With DD-r²SCAN + one-dimensional multiphonon theory with HSE06 coupling, we obtain for an Os_Cd center in zinc-blende CdTe (M_tot = 2 μ_B at q = 0, M_tot = 3 μ_B at q = -1) (remark: the spin is unsure; a lower electronic state was found; such values missed their lab check badly, and real capture can be far faster) an electron capture cross-section σn at 300 K via direct multiphonon emission, defect charge q = 0 before capture of 3.1e-16 cm².
Calculations on a surface Si atom (bonded to 2 Si and 3 Ti, and to N of the adsorbate; 0.1 Å below the adsorbate-free surface's top heavy atom) beside intact adsorbed NH on bare, unpassivated (001) surface of the C54 polymorph of TiSi2 (surface concentration Γ = 0.64 nm⁻²) with r²SCAN ΔSCF on r²SCAN+rVV10 geometries (remark: its lab check passed, but had no case like this; the thin slab distorts; the surface is metastable, as it has a lower form) yield a Si 2p3/2 binding energy (referenced to the Fermi level, calibrated to one measured line) of 99.77 eV, a binding energy offset of the silicon 2p3/2 photoemission peak from the substrate's own peak of 0.80 eV, an initial-state part of BE(Si 2p3/2) − BE(substrate Si 2p3/2) of 0.76 eV and a Si 2p3/2 final-state shift vs. the substrate line of 0.04 eV.
With rev-vdW-DF2, we obtain for Al(CH3)3 coadsorbed with acac on Rh(211) (acac preadsorbed at 1.7 nm⁻²) (1.78 nm² cell, acac: acetylacetonate) (remark: an adsorbed state may be short-lived; it may split as it lands) a net Bader charge of the adsorbate of 0.77 e, an adsorption-induced work function shift Δφ of -0.14 eV and a highest unscaled harmonic adsorbate frequency ω_max of 3048 cm⁻¹.
Calculations on Sc on Si's site in Si2N2O (space group Cmc21) (charge +1, spin 1, about C1 symmetry, nucleus: Si with 1 O at 1.61 Å and 3 N at 1.71 to 1.75 Å, 1.75 Å from the atom with the most spin) with HSE06 yield an atomic spin population (Voronoi partitioning) of -0.005 electrons, a l = 0 projected spin population in the atom's PAW sphere of -0.003 electrons, an atomic p spin population ρp (PAW sphere) of -0.009 electrons and a Nd↑ − Nd↓ in the atom's PAW sphere of 0.002 electrons.